DFT results

Crystal	Case	Functional	Remark	ΔEB(Zn 1s, initial state) with respect to the pristine-film Zn average [eV]	Initial-state Zn 1s core-level binding energy shift relative to the same atom in the defect-free structure [eV]
a-InGaZnO4	Zn atom (bonded to 4 O; 2.99 Å from the defect) at interstitial H (charge -1; as a hydroxyl; nearest metals Zn at 2.4 Å, Zn at 2.4 Å, Zn at 2.4 Å, Zn at 2.9 Å and Zn at 3.0 Å)	r²SCAN	not checked against measurements; a learned potential made the glass; metals trap two of the electrons, and in HSE06 such forms are almost never as stable as charge +1; includes a lasting rearrangement of the glass; without the cell's charged background, about 0.2 eV higher per unit of positive charge; with the core hole its sign may differ	-0.16	-0.32